Calculated properties

Within r2SCAN, Cr substituting for Cu (2-fold site) in Cu4O3 in I41/amd (1 in 16) (remark: doubtful: differences from other cells or methods may come from unequal k-meshes, smearings or other settings) is found to have a largest local spin magnetic moment μ_spin of 3.282 μB. Within DD-RSH-CAM, the neutral Al vacancy (V_Al) (next to 3 As and 1 Sb) in Al3AsSb2 in P63mc (48-atom cell) (remark: doubtful: the run may have ended in a false, metastable or unconverged electronic or spin state) is found to have a calculated largest energy gap near the Fermi level of 0.555 eV, a calculated highest occupied to lowest unoccupied eigenvalue gap of 0.000 eV, a total spin magnetic moment of the cell of 0.500 μB and a largest local spin magnetic moment μ_spin of 0.033 μB. A neutral Se-on-S antisite (site 2 of 2) in Pb4S3Se in Cmmm (32-atom cell) was studied in HSE06, where its calculated largest energy gap near the Fermi level equals 0.770 eV and its calculated highest occupied to lowest unoccupied eigenvalue gap equals 0.770 eV. An As substitutional on S (As_S) in Pt4SSe6Te in P1 (1 in 4) was studied in rVV10, where its substitution energy equals 0.4 eV.